| Compound | System | Theory | Remark | Result |
|---|---|---|---|---|
| OH-terminated amorphous SiO₂ (4.1 OH nm⁻²) | reaction O-[C3H9Si]* + MoO2Br2 → O-MoOBr2(O[C3H9Si])* at a full inhibitor layer of (dimethylamino)trimethylsilane (bound by SiMe3(NMe2) + H* → SiC3H9* + C2H7N; 2.8 per nm²), 1.45 nm² supercell | ωB97M-V//r2SCAN+rVV10 | not checked against measurements; one patch of a glass that a learned potential made; the slab has a lower form | energy of the transition state with respect to the separated reactants 1.10 eV; reaction barrier from the adsorbed state 1.61 eV; ΔE_r for forming the adsorbed products from the non-interacting reactants -0.28 eV |
| amorphous Si₃N₄ with surface densities of 4.3 NH₂ and 4.3 NH per nm² | reaction [C2H3O2]* + Ru(C6H6)(chd) → [C2H3O2]Ru(C6H6)* + chd (Ru(C6H6)(chd) = (benzene)(1,3-cyclohexadiene)ruthenium) at a full inhibitor layer of acetic acid (bound by AcOH + NH2* → C2H3O2* + NH3; 4.3 per nm²), 1.16 nm² supercell | optB88-vdW//r2SCAN+rVV10 | not checked against measurements; from a constrained structure, not a true saddle; its edge-sharing tetrahedra may be unusually reactive; one patch of a glass that a learned potential made; the slab has a lower form; the true top may be higher | energy of the transition state with respect to the separated reactants 2.33 eV; reaction barrier from the adsorbed state 3.35 eV |
| bare Ru(0001) | reaction Ru(tmm)(CO)3 → Ru(tmm)(CO)2* + CO* (Ru(tmm)(CO)3 = tricarbonyl(trimethylenemethane)ruthenium) at a full inhibitor layer of ethanol (bound by EtOH → C2H5O* + ½ H2; 5.7 per nm²), less one molecule per cell,, 1.57 nm² cell | r2SCAN+rVV10 | not checked against measurements; the inhibitors move aside, over an unknown barrier; the top may be a constrained point on the way into the layer | energy of the transition state with respect to the separated reactants 0.12 eV; transition-state energy difference between the inhibited and uninhibited surfaces (inhibited − uninhibited, each at its best site) 4.05 eV |
| pristine W(110) | reaction Mo(cht)(CO)3 → Mo(cht)(CO)2* + CO* (Mo(cht)(CO)3 = tricarbonyl(cycloheptatriene)molybdenum) at a full inhibitor layer of acetic acid (bound by AcOH → C2H3O2* + ½ H2; 7.4 per nm²), 1.48 nm² supercell | r2SCAN+rVV10 | not checked against measurements; from a constrained structure, not a true saddle | energy of the transition state with respect to the separated reactants 6.11 eV; reaction barrier from the adsorbed state 6.77 eV; transition-state energy difference between the inhibited and uninhibited surfaces (inhibited − uninhibited, each at its best site) 12.18 eV |
| OH-terminated amorphous Al₂O₃ (7.2 OH nm⁻²) | reaction [C2H3O2]* + Mo(C6H6)2 → [C2H3O2]Mo(C6H6)* + C6H6 at a full inhibitor layer of acetic acid (bound by AcOH + OH* → C2H3O2* + H2O; 5.4 per nm²), 1.11 nm² supercell | rev-vdW-DF2//r2SCAN+rVV10 | not checked against measurements; a structure isn't fully relaxed; from a constrained structure, not a true saddle; one patch of a glass that a learned potential made; the reference layer relaxed to a lower form; the slab has a lower form | energy of the transition state with respect to the separated reactants 1.02 eV |
| OH-terminated amorphous HfO₂ (6.7 OH nm⁻²) | reaction Hf(NMe2)4 → HfC8H24N4(H)* (in which the surface's O-H bond parts, with what it took from the surface in brackets; Hf(NMe2)4 = tetrakis(dimethylamido)hafnium) at a full inhibitor layer of butylamine (bound by BuNH2 + OH* → C4H10N* + H2O; 4.2 per nm²), less one molecule per cell,, 1.19 nm² supercell | r2SCAN+rVV10 | not checked against measurements; one patch of a glass that a learned potential made; the top may be a constrained point on the way into the layer | energy of the transition state with respect to the separated reactants -0.20 eV; transition-state energy difference between the inhibited and uninhibited surfaces (inhibited − uninhibited, each at its best site) 2.25 eV |
| pristine Cu(111) | reaction Zr(NMe2)4 → Zr(NMe2)3* + NMe2* (Zr(NMe2)4 = tetrakis(dimethylamido)zirconium) at a full inhibitor layer of acetic acid (bound by AcOH → C2H3O2* + ½ H2; 6.7 per nm²), 1.48 nm² supercell | rev-vdW-DF2//r2SCAN+rVV10 | not checked against measurements; an unconfirmed saddle; the inhibitors move aside, over an unknown barrier | energy of the transition state with respect to the separated reactants 1.05 eV; reaction barrier from the adsorbed state 1.53 eV; transition-state energy difference between the inhibited and uninhibited surfaces (inhibited − uninhibited, each at its best site) 1.91 eV |
| pristine Mo(110) | reaction [C5H7O2]* + Ru(tmm)(CO)3 → [C5H7O2]Ru(tmm)(CO)2* + CO (Ru(tmm)(CO)3 = tricarbonyl(trimethylenemethane)ruthenium) at a full inhibitor layer of acetylacetone (enol) (bound by Hacac → C5H7O2* + ½ H2; 3.3 per nm²), 1.54 nm² supercell | optB88-vdW//r2SCAN+rVV10 | not checked against measurements; a higher saddle may lie on the way; an unconfirmed saddle | energy of the transition state with respect to the separated reactants 2.26 eV; reaction barrier from the adsorbed state 2.92 eV |